First-principles data

Task: estimate the r2SCAN+D3(BJ)-ATM result for tetragonal SnC (P4_2/mnm) (under uniaxial strain of +1% in the [001] direction).
Answer: volume 16.8 Å³ per atom

Task: estimate the OFR2 result for monoclinic ordered Ba0.5Sr0.5O4 (C2).
Answer: density of states within about 0.4 eV of the Fermi level 1.030 states/eV per atom